1. AgNiTi₄ (space group Cmmm, #65): r²SCAN minimum optical phonon frequency ω_min at the Γ point (imaginary modes negative) -78.12 cm⁻¹
2. In4BSb5 (space group Imm2), +1% biaxial strain in the (001) plane: PET-OMAD-S (machine-learned potential) minimum optical phonon frequency ω_min at the Γ point (imaginary modes negative) 31.55 cm⁻¹
3. CaLiP (space group P63/mmc): rev-vdW-DF2 minimum optical phonon frequency ω_min at the Γ point (imaginary modes negative) 101.5 cm⁻¹
4. Au₅Mo (space group Cmmm, #65): EAM (force field) (remark: not the ground state) minimum optical phonon frequency ω_min at the Γ point (imaginary modes negative) 67.68 cm⁻¹
5. ordered ScP₀.₂₅As₀.₇₅ (space group Cmmm, #65), -3% [010] uniaxial strain: GGA-PBEsol minimum optical phonon frequency ω_min at the Γ point (imaginary modes negative) 118.9 cm⁻¹
6. AsTaY (space group I4/mmm, #139): PET-OMAD-S (machine-learned potential) minimum optical phonon frequency ω_min at the Γ point (imaginary modes negative) 111.7 cm⁻¹
7. BeS₄Zn₃ (space group I-42m, #121): r²SCAN minimum optical phonon frequency ω_min at the Γ point (imaginary modes negative) 104.7 cm⁻¹
8. Al₄CoPt₃ (space group R3, #146), under 6 GPa pressure: EAM (force field) minimum optical phonon frequency ω_min at the Γ point (imaginary modes negative) 58.70 cm⁻¹